Computed values

[r²SCAN] the fcc Cu(111) / I4/mmm Pt2Si(112) junction, listed from the bottom up, matched at 16:4 surface cells, strained by up to 2.4%, each crystal's close-packed rows turned from the last one's by 10° (remark: an idealized interface): areal Bader charge density of the bottom Cu = 1.2 e/nm², net areal Bader charge of the upper Pt2Si layer = -1.2 e/nm²
[GGA-PBEsol] clean Co(0001), band of the antisymmetric C-H stretch of CH2 bonded to C and S (mixed with the antisymmetric C-H stretch of CH3 bonded to C; one mode per cell) at the reacting site after the step EtSH → SEt* + H* (EtSH dissociates at a bond to H), 0.8 nm² surface cell (remark: not checked against measurements; the product may have lower forms): infrared intensity I_⊥ (per cell, field perpendicular to the surface plane) = 0.9 km/mol